First-principles data

- AgIn2PSe2 [I-4m2]: r2SCAN+rVV10 lattice thermal conductivity along a at 300 K by the Boltzmann equation in r2SCAN 1.63 W/(m K), lattice thermal conductivity along b at 300 K by the Boltzmann equation in r2SCAN 1.63 W/(m K), lattice thermal conductivity along c at 300 K by the Boltzmann equation in r2SCAN 0.62 W/(m K), free path beyond which half of the heat is carried at 300 K by the Boltzmann equation in r2SCAN 8.1 nm, mean lattice thermal conductivity with one isotope of each element at 300 K by the Boltzmann equation in r2SCAN 1.30 W/(m K), share of the heat-carrying phonons' scattering that is by four-phonon collisions at 300 K by the Boltzmann equation in r2SCAN 38.5 %
- HfGeS3 [Pnma], carriers: electrons, per-atom: 0.05: DFT-PBEsol superconducting temperature with 0.05 electrons per atom 1.2 K, superconducting temperature by anisotropic theory with 0.05 electrons per atom 1.7 K, electron-phonon coupling λ with 0.05 electrons per atom 0.52, logarithmic mean energy of the phonons that couple with 0.05 electrons per atom 9.3 meV
- orthorhombic Sc2SbSe [Pmmn]: DFT-r2SCAN mean ε2 of the transitions between bands from 800 to 2500 nm 8.2, mean absorption of a small sphere in water from 700 to 1350 nm 7.9 μm² per μm³, mean absorption of a small sphere in water from 400 to 700 nm 15.1 μm² per μm³
- orthorhombic Rb2SiP2 [Ibam]: r2SCAN+rVV10 shear modulus 11 GPa, Young's modulus 28 GPa
- rhombohedral Bi3ScS6 [R-3]: strained cells' levels (r2SCAN, without spin-orbit coupling) holes' deformation potential 1.0 eV
- orthorhombic MnFe2Ge3 [Cmmm], (001)-oriented surface: DFT-r2SCAN work function 5.00 eV
- monoclinic calcium orthogermanate (Ca2GeO4) [P21/c], (100)-oriented surface: DFT-r2SCAN ionization energy 6.35 eV
- tetragonal ordered Hg0.2Cd0.8S [I-4m2], temperature: 300: DFT-r2SCAN lattice thermal conductivity along c at 300 K by the Boltzmann equation in r2SCAN 1.34 W/(m K)
- monoclinic Ag2GaAlO4 [C2/m]: DFT-HSE06 calculated least direct gap 2.84 eV
- MnGaSn [I4/mmm]: DFT-r2SCAN bulk modulus 67 GPa
- monoclinic AgCd5 [Cm]: DFT-r2SCAN net moment 0.00 μB/atom
- K2Zn3S4 [P2/c]: DFT-r2SCAN density 3.25 g/cm³, energy above competing phases -3 meV/atom, cohesive energy 3.13 eV/atom
- tetragonal ordered W0.5Mo0.5Si2 [P4/mmm]: DFT-r2SCAN bulk modulus 227 GPa
- CdIn2SiAs4 [I-42m]: r2SCAN+rVV10 net moment 0.00 μB/atom
- orthorhombic Sr3AlSb3 [Cmce]: r2SCAN+rVV10 lattice thermal conductivity in its best direction at 300 K by the Boltzmann equation in r2SCAN 1.75 W/(m K)
- Cr3Rh7 [C2/m], (10-1) surface: DFT-r2SCAN surface energy 2.63 J/m2
- hexagonal ordered Sr0.5Ca0.5P [P-62m]: DFT-HSE06 calculated least direct gap 1.83 eV
- orthorhombic CdInCrS4 [Imma]: DFT-HSE06 calculated least direct gap 2.52 eV
- DyMn2O6 [P-31m]: DFT-r2SCAN volume 11.1 Å³/atom
- orthorhombic NaLa(CO3)2 [Pmc21]: r2SCAN+rVV10 largest acousto-optic figure of merit for longitudinal sound 1.37 10⁻¹⁵ s³/kg, largest Brillouin figure n⁷p²/ρv 68.4 10⁻⁹ m² s/kg, change of the mean refractive index with pressure 3.92 10⁻³ per GPa, largest stress-optic coefficient 5.90 per TPa
- GaAl3N4 [Cm]: Boltzmann equation in r2SCAN share of the lattice thermal conductivity that is tunnelling between modes at 300 K by the Boltzmann equation in r2SCAN 0.07 %, ratio of the best direction's lattice thermal conductivity to the worst's at 300 K by the Boltzmann equation in r2SCAN 1.41, lattice thermal conductivity in its worst direction at 300 K by the Boltzmann equation in r2SCAN 122.75 W/(m K), mean width of the phonons, as a share of their frequency, in r2SCAN at 300 K 0.3 %, mean lattice thermal conductivity at 300 K by the Boltzmann equation in r2SCAN 145.45 W/(m K)
- orthorhombic Ta3W [Immm]: DFT-r2SCAN bulk modulus 226 GPa
- monoclinic MoO(PO4) [Cc]: r2SCAN+U net moment 0.00 μB/atom
- tetragonal Mg2SnSiAs4 [I-4]: r2SCAN+rVV10 energy of formation -0.40 eV/atom